W$_{3}$Mo$_{2}$ (C2/m), (100) slab, t$_{film}$ = 6.4 Å | revPBE | density of electronic states g(E) within roughly 0.2 eV on either side of the Fermi level 0.969 states/eV per atom
InGaS$_{2}$ (R3m), neutral O interstitial, 28-atom cell, μ$_{i}$ = μ$_{i}$(pure element) | PBE+D3(BJ) | formation enthalpy -0.54 eV
rutile VO2 (P42/mnm), (100) surface, 9.1 Å film | r2SCAN+rVV10 | magnetic moment per atom 0.33 μB/atom
Zr2TiC3 (Immm) | PBE | cell parameter a 3.249 Å | lattice constant b 4.607 Å | c 9.732 Å | D$_{calc}$ 6.072 g cm⁻³ | mean NN distance 2.269 Å | shortest interatomic distance 2.245 Å